First-principles data

Calculations on HfTiAg2 in P4mm (1 + 1 superlattice) with r²SCAN (remark: doubtful: the average over energy may be far from the value at the Fermi level itself, and can even change the other way) yield a density of states within about 0.4 eV of the Fermi level of 0.464 states/eV per atom.

Calculations on Hf4CN2 in I-4m2 with r²SCAN yield a lattice constant a of 4.537 Å, a lattice constant c of 9.156 Å, a density of 13.29 g/cm³, a mean distance to the nearest neighbour of 2.233 Å and a mean distance from Hf to its 4 nearest neighbours of 2.264 Å.

Calculations on Ru2CuAl2 in I4mm with PET-OMat-S (machine-learned potential) yield a shear modulus (Hill average) of 77.21 GPa, a Young's modulus (Hill average) of 202.1 GPa, an elastic constant C11 of 240.8 GPa, an elastic constant C12 of 149.3 GPa, an elastic constant C13 of 145.9 GPa and an elastic constant C33 of 224.0 GPa.

Calculations on Ba2MgCu3P4 in P-4m2 with GGA-PBEsol yield a density of 5.509 g/cm³, a mean distance to the nearest neighbour of 2.622 Å, a lattice constant a of 4.300 Å, a lattice constant c of 10.00 Å and a mean distance from P to its 4 nearest neighbours of 2.480 Å.

With HSE06, we obtain for HfW2N in P4/nmm a formation energy of -0.83 eV per atom.

Calculations on Ti4SnSb in P-3m1 (2 + 2 superlattice) with AM05 yield a density of states within about 0.4 eV of the Fermi level of 1.088 states/eV per atom.

With MACE-MPA-0 (machine-learned potential), we obtain for LaCuSi in P63/mmc a formation energy of -0.62 eV per atom.

With r²SCAN, we obtain for LiPd2 in Fd-3m a formation energy of -0.23 eV per atom.

With LAK, we obtain for Co2NiPdSi4 in P1 (1 + 1 superlattice) (remark: doubtful: it includes the strain energy of another functional's geometry) a formation energy of -0.16 eV per atom.

Calculations on Mn2CoNiSi2 in Pmc21 (1 + 1 superlattice) with r²SCAN yield a volume of 11.9 Å³ per atom.

With AM05, we obtain for MgCo2Zn3Si2 in P3m1 (remark: doubtful: it includes the strain energy of another functional's geometry) a formation energy of -0.29 eV per atom.

Calculations on CrZrTaC3 in Imm2 with r²SCAN yield a density of states within about 0.4 eV of the Fermi level of 0.279 states/eV per atom, a spin polarisation near the Fermi level of 36.79 % and a largest spin moment on one atom of 2.477 μB.